r2SCAN predicts that orthorhombic ordered Cd0.8Zn0.2S0.2Te0.8 (Imm2, no. 44) has an electron effective mass m* of 0.11 mₑ.